HSE06 on r2SCAN geometries run on amorphous In-Ga oxide (In:Ga = 1:1), O atom (of a hydroxyl; neighbours Ga at 1.96 Å (which has 5 O), In at 2.09 Å (6 O); H at 1.008 Å; 1.01 Å from the defect) at interstitial H (charge +1; as a hydroxyl; nearest metals Ga at 2.5 Å, Ga at 2.7 Å, In at 2.7 Å, In at 2.7 Å and Ga at 2.8 Å) (remark: such values missed their lab check; a learned potential made the glass; the sign means little, as η is near 1) finished: NQCC C_Q for ¹⁷O = -4.66 MHz, quadrupole asymmetry parameter η = 0.98